{"compound": "Y2O3 (amorphous)", "system": "reaction Y-O + HBr → Y-Br + H-O of one molecule with one Y-O bond, at one 2.2 Å bond picked for a low transition state, with the attacked Y bonded to 6 O, and the leaving O to 4 Y at angles of 92°, 113° and 136° to the bond, before the molecule comes", "method": "r2SCAN+rVV10", "remark": "a learned potential made the glass", "Bader charge of the attacked Y [e]": 2.19, "Bader charge of the leaving O [e]": -1.44}